Computed values

DFT-LDA predicts that the (100) surface of LuB2C in Pbam (13.3 Å film) has a density of states N(E) averaged over approximately E_F ± 0.2 eV of 0.207 states/eV per atom.

DFT-LDA gives tetragonal Co1 Cr2 in I4/mmm a density of states N(E) averaged over approximately E_F ± 0.2 eV of 0.769 states/eV per atom and an avg. Fermi velocity v_F of 3.404 10⁵ m/s.

DFT-LDA gives monoclinic Al3 Ga2 Zn2 in C2/m a density of states N(E) averaged over approximately E_F ± 0.2 eV of 0.374 states/eV per atom.

DFT-LDA gives the (101) surface of tetragonal Rh1 Sn4 in P4/nbm (8.5 Å film) a density of states N(E) averaged over approximately E_F ± 0.2 eV of 0.452 states/eV per atom.

r2SCAN meta-GGA gives cubic C1 In2 Ni6 in Fm-3m a density of states N(E) averaged over approximately E_F ± 0.2 eV of 0.634 states/eV per atom.

HSE06 hybrid DFT gives the (001) surface of tetragonal tetratantalum hafnium pentacarbide (HfTa4C5) in I4/m (8.9 Å film) (remark: doubtful) a density of states N(E) averaged over approximately E_F ± 0.2 eV of 0.247 states/eV per atom.

HSE06 hybrid DFT gives monoclinic ordered Ga0.7Al0.3 in C2/m a density of states N(E) averaged over approximately E_F ± 0.2 eV of 0.327 states/eV per atom.

optB88-vdW gives the (101) surface of tetragonal Nb2 O6 Ta1 in P42/mnm (8.6 Å film) a density of states N(E) averaged over approximately E_F ± 0.2 eV of 0.394 states/eV per atom.